Computed values

| Compound | Space group | System | Theory | ⟨d$_{NN}$⟩ [angstrom] | Slab thickness between the outermost nuclei [angstrom] | Shortest nearest-neighbor distance [angstrom] |
|---|---|---|---|---|---|---|
| Fe$_{3}$CoNi$_{3}$ (100) surface | Imm2, No. 44 | slab thickness = 6.2 Å | GGA-PBEsol | 2.383 | 4.857 | 2.316 |